Computed values

RPBE on r2SCAN geometries run on MoP (space group P-6m2), In migration by the vacancy mechanism, on P's site, paired with a vacancy of P (remark: not checked against measurements) finished: solute–vacancy binding energy (positive = attractive) = 0.07 eV
LAK on r2SCAN geometries run on amorphous In-Ga-O with In:Ga = 2:1, In atom (with a share of the trapped electrons; neighbours O at 2.09, 2.13 and 2.23 Å; nearest metal In at 2.83 Å; 3.17 Å from the defect) at interstitial H (charge -1; as a hydroxyl; nearest metals In at 2.8 Å, In at 2.9 Å, Ga at 2.9 Å, In at 3.0 Å and In at 3.1 Å) (remark: such values missed their lab check, which had only other elements; a learned potential made the glass; metals trap two of the electrons, and in HSE06 such forms are almost never as stable as charge +1; includes a lasting rearrangement of the glass) finished: C_Q (e²qQ/h) of ¹¹⁵In = -388 MHz, asymmetry η_Q of the quadrupole coupling tensor = 0.40
ωB97X-D3(BJ) run on product complex of the gas-phase ligand exchange ScCp3 + AlCl3 → ScCp2Cl + AlCpCl2, calculated as a singlet finished: entropy relative to the separated reactants at 298 K and 1 bar = -168.4 J/(mol K), Sc–Cl bond length (additional bond between the reactants) = 2.57 Å, Sc–Cl Mayer BO (additional inter-reactant bond) = 0.56, Σq_Hirshfeld (atoms of reactant 1) = 0.14 e
LAK on r2SCAN geometries run on amorphous InGaZnO_x (In/Ga/Zn molar ratio 10/1/1), In atom (bonded to 5 O; 3.43 Å from the defect) at an O vacancy holding two H (charge 0; as two H on metals; the missing O was bonded to 2 Ga and 1 Zn; nearest metals Ga at 1.6 Å, Ga at 2.1 Å, Zn at 2.1 Å, Ga at 3.2 Å and In at 3.5 Å) (remark: such values missed their lab check, which had only other elements; a learned potential made the glass; includes a lasting rearrangement of the glass) finished: C_Q (e²qQ/h) of ¹¹⁵In = 315 MHz
r²SCAN run on normally bonded Si-Si pair near the interface between SiO2 and the (001) face of Si0.5Ge0.5 constrained to the Si in-plane lattice parameter, 1.6 Å into the Si0.5Ge0.5 from interface 1, total charge 0, reaction: Si-Si + HCl → Si-Cl + H-Si (remark: one path at one site in one model; more than one step, with one saddle converged; not checked against measurements) finished: activation barrier in the forward direction = 1.34 eV, reverse energy barrier = 0.83 eV
GGA-PBEsol run on In5 cluster on Ir(111), before reaction with the surface (remark: the same calculation in r2SCAN+rVV10 missed its lab check) finished: heaped or upright minus flat-lying energy difference = 0.93 eV
TASK on r2SCAN geometries run on GaAlAs2 (P-4m2) with Te on 1.56% of the As sites (3.4×10²⁰ cm⁻³), ordered alloy, periodic array of neutral dopants, at the undoped r2SCAN lattice, no spin-orbit coupling (remark: not checked against measurements) finished: conduction band energy at the Γ point with respect to the CBM in the pristine host = 0.161 eV, Γ-valley energy relative to the conduction band edge (doped minus undoped) = -0.001 eV, separation above the conduction band edge of the valley at 0.94 of the way from Γ to M, undoped host = 0.354 eV, Δ(E_valley − E_CBM) on doping for the conduction valley at fraction 0.94 from Γ toward M = -0.016 eV
PBEsol on r2SCAN+rVV10 geometries run on perovskite BaZrO3 with 1 Mg for Zr and 1 W for Zr in 8 formula units, lowest arrangement found, stress-free, space group C2/m, pseudocubic axes a ≤ b ≤ c (remark: not checked against measurements; its symmetry isn't settled) finished: average Born effective charge of O along the a axis = -2.88 e, average Born dynamical charge of O along b = -2.88 e, average Born effective charge of O along the c axis = -2.85 e
r2SCAN+rVV10 run on atomic silicon (one atom) on free-standing pristine ML 1H-WSe2 (remark: r2SCAN+rVV10 missed the one such barrier measured; bonds of the sheet break open; new bonds form within the sheet; a trap on the path costs more to leave; the atom probably desorbs more easily than it passes; assumes that the spin changes freely) finished: permeation barrier across the sheet relative to the landing site = 1.49 eV
HSE06 (partly with r2SCAN force constants) + T-matrix and Boltzmann transport run on diamond-cubic germanium (space group Fd-3m), Pt interstitial defect, uncharged defects, concentration 1×10^20 cm^-3 (remark: the same calculation in r2SCAN missed its lab check; from a small supercell, whose images affect the defect strongly; rough, as an atom is too loosely held to be harmonic) finished: lattice thermal conductivity suppression (1 − κ_L/κ_L,0) at 300 K = 56 %, additional thermal resistivity at 300 K = 19 m K/kW
ωB97M-V/SMD//B3LYP-D4 run on Si–N bond scission by aqueous HF/H3PO4 in the SiN_x model cluster Si(NH2)2(OH)-NH2, explicit solvation by 3 extra waters, 1 molar etchant in preassociated form, associative channel (remark: this method missed its lab check) finished: Gibbs free energy of the reactant complex relative to the separated reactants at 25 °C = -19.3 kJ/mol, Gibbs free energy of the first transition state (Si-F bond formation and H transfer) relative to the separated reactants at 25 °C = -8.2 kJ/mol, relative Gibbs energy of intermediate 1 (adduct, 25 °C, separated reactants = 0) = -54.7 kJ/mol, Gibbs free energy of the second intermediate (adduct) relative to the separated reactants at 25 °C = -34.4 kJ/mol, Gibbs free energy of the third intermediate (adduct) relative to the separated reactants at 25 °C = -97.8 kJ/mol, free energy ΔG of the fourth reaction intermediate referenced to infinitely separated reactants (adduct, 25 °C) = -67.5 kJ/mol
HISS run on O vacancy near the interface in Hf0.5Zr0.5O2/SiO2/Si(001), interface 2: first SiO2/Hf0.5Zr0.5O2 interface, depth in amorphous Hf0.5Zr0.5O2: 1.7 Å, nearest neighbors of site: 3 Hf (remark: one site in one model; not converged with the cell's size; a lower structure may be missing; the same calculation in HSE06 missed its lab check) finished: (+2/0) charge transition level above the Si VBM = 0.86 eV
LAK on r2SCAN geometries run on amorphous InGaZnO_x (In/Ga/Zn molar ratio 1/1/4), Zn atom (bonded to 4 O; 3.40 Å from the defect) at an O vacancy holding one H (charge +1; as H on metal; the missing O was bonded to 2 Ga and 2 Zn; nearest metals Ga at 1.8 Å, Ga at 1.9 Å, Zn at 2.5 Å, Zn at 2.7 Å and Zn at 3.3 Å) (remark: such values missed their lab check; a learned potential made the glass; includes a lasting rearrangement of the glass) finished: ⁶⁷Zn C_Q = 14.0 MHz
HSE06 + one-dimensional multiphonon theory run on 4H-SiC (space group P63mc), Si on C's site next to interstitial F, on the quasi-cubic site of C, net spin 1 μB at charge +2 and 0 μB at charge +1, in a metastable form at charge +2 (remark: one charge is never the lowest (negative U); such values missed their lab check badly, and real capture can be far faster) finished: hole capture cross-section σ_p at 300 K via direct multiphonon emission, defect charge q = +1 before capture = 1e-17 cm², hole capture cross-section σ_p at 150 K via direct multiphonon emission, defect charge q = +1 before capture = 1.3e-18 cm², hole capture cross-section σ_p at 450 K via direct multiphonon emission, defect charge q = +1 before capture = 2.7e-17 cm², hole capture coefficient C_p at 300 K by direct multiphonon capture, initial charge state +1 = 9.3e-11 cm³/s, thermal activation energy of σ_p near 300 K, hole capture by the defect in charge state +1 = 0.07 eV
r2SCAN molecular dynamics run on hydroxylated monoclinic HfO2(-111), with 2.3 terminal OH and 2.3 bridging OH per nm², after adding 3.1 HF per nm², one impact of a neutral 25 eV Ar atom, incident along the normal, aimed at a point 0.1 Å from the highest Hf atom, on a line that passes 0.69 Å from F 0.3 Å above the top and 0.10 Å from Hf 1.6 Å below the top, slab at 0 K (remark: not checked against measurements; one trajectory, not a mean) finished: number of lost slab bonds between the atoms that remain, after relaxing = 1, newly formed bond count in the slab among the atoms that remain, after relaxation = 1
HSE06 on r2SCAN geometries run on an extra Zr atom in amorphous Si3N4, charge +4, Fermi level at mid-gap, mean over cells' lowest sites (remark: not checked against measurements; a learned potential made the glass; the guest binds to a flaw of the glass in some cells) finished: solution energy (atomic Zr reference) = -3.66 eV